DFT results

## rhombohedral Mg₄IrCu₂ in R3̄m
HSE06 results
near-Fermi-level density of states (DOS, window half-width ≈ 0.2 eV): 0.365 states/eV per atom

## Hf2MoPd in Fm-3m, (110) surface, 6.9 Å film
PBEsol results
near-Fermi-level density of states (DOS, window half-width ≈ 0.2 eV): 0.946 states/eV per atom

## TaGa₂Al, (100)-oriented film, t_film ≈ 11 Å, surface ∥ parent {110}_tet
HISS results
near-Fermi-level density of states (DOS, window half-width ≈ 0.2 eV): 0.266 states/eV per atom

## ScAu2Si in Cmcm
optPBE-vdW results
near-Fermi-level density of states (DOS, window half-width ≈ 0.2 eV): 0.412 states/eV per atom

## La₃Ir, (100)-oriented film, thickness ≈ 11 Å, Y substituted for the outermost La
r2SCAN results
near-Fermi-level density of states (DOS, window half-width ≈ 0.2 eV): 1.230 states/eV per atom

## tetragonal Y₃Pd₂ in P4/mbm
r2SCAN+D3(BJ) results
near-Fermi-level density of states (DOS, window half-width ≈ 0.2 eV): 0.809 states/eV per atom

## RhZn, (110) film, about 10 Å thick
LDA results
near-Fermi-level density of states (DOS, window half-width ≈ 0.2 eV): 0.928 states/eV per atom

## tetragonal RhNi₄ in I4/m
optB88-vdW results
near-Fermi-level density of states (DOS, window half-width ≈ 0.2 eV): 1.504 states/eV per atom
degree of spin polarisation around EF: -44.84 %
largest local spin magnetic moment μ_spin: 0.636 μ_B

## tetragonal WIr₂In(1 1 0) slab in P4/mmm, 16.1 Å thick film
HSE06 results
near-Fermi-level density of states (DOS, window half-width ≈ 0.2 eV): 0.381 states/eV per atom

## tetragonal YIr₄Ga₆(0 0 1) slab in I4̄2m, 9.2 Å thick film
HISS results
near-Fermi-level density of states (DOS, window half-width ≈ 0.2 eV): 0.388 states/eV per atom

## rhombohedral IrRh₂CoAl₄(101̄0) slab in R3̄m, 3.6 Å thick film
PBEsol results
near-Fermi-level density of states (DOS, window half-width ≈ 0.2 eV): 0.700 states/eV per atom
degree of spin polarisation around EF: -50.62 %
largest local spin magnetic moment μ_spin: 1.123 μ_B

## orthorhombic W₂Pt₃Pd(1 1 0) slab in Pmm2, 4.5 Å thick film
vdW-DF2 results
near-Fermi-level density of states (DOS, window half-width ≈ 0.2 eV): 0.816 states/eV per atom

## MoFeRhNi in I-4m2, (100) surface, 9.1 Å film
PBEsol results
near-Fermi-level density of states (DOS, window half-width ≈ 0.2 eV): 1.064 states/eV per atom
degree of spin polarisation around EF: -9.93 %
largest local spin magnetic moment μ_spin: 2.804 μ_B

## CuAl2-type Ta₂Ni
mBEEF results
near-Fermi-level density of states (DOS, window half-width ≈ 0.2 eV): 0.976 states/eV per atom

## Ti3Sn in Cmcm, (110) surface, 15.0 Å film
vdW-DF3-opt2 results
near-Fermi-level density of states (DOS, window half-width ≈ 0.2 eV): 1.305 states/eV per atom

## rhombohedral Nb₂CSe₂ in R3̄m
LDA (VWN) results
near-Fermi-level density of states (DOS, window half-width ≈ 0.2 eV): 0.227 states/eV per atom

## tetragonal NbPd₂Al₃ in P4/mmm
LDA results
near-Fermi-level density of states (DOS, window half-width ≈ 0.2 eV): 0.333 states/eV per atom

## tetragonal SrScSb(1 0 0) slab in P4/nmm, 9.0 Å thick film
WC results
near-Fermi-level density of states (DOS, window half-width ≈ 0.2 eV): 1.097 states/eV per atom

## tetragonal MgV₂Rh₃(1 1 0) slab in P4/mmm, 8.0 Å thick film
r2SCAN+rVV10 results
remark: doubtful
near-Fermi-level density of states (DOS, window half-width ≈ 0.2 eV): 0.881 states/eV per atom

## monoclinic Rh₅NiIn₆(0 0 1) slab in P2/m, 6.8 Å thick film
r2SCAN+rVV10 results
near-Fermi-level density of states (DOS, window half-width ≈ 0.2 eV): 0.416 states/eV per atom

## CaY₂Te₃, (010)-oriented film, film thickness ~9 Å
HSE06 results
near-Fermi-level density of states (DOS, window half-width ≈ 0.2 eV): 0.354 states/eV per atom

## hexagonal Mg₄Pt₂GaSi in P6̄m2
r2SCAN+SOC results
near-Fermi-level density of states (DOS, window half-width ≈ 0.2 eV): 0.151 states/eV per atom

## tetragonal SrNiSi₃(1 0 0) slab in I4mm, 10.4 Å thick film
PBEsol results
near-Fermi-level density of states (DOS, window half-width ≈ 0.2 eV): 0.421 states/eV per atom

## PdCuZnAl, (110)-oriented film, thickness ≈ 11 Å, In substituted for the outermost Al
HSE06 results
near-Fermi-level density of states (DOS, window half-width ≈ 0.2 eV): 0.267 states/eV per atom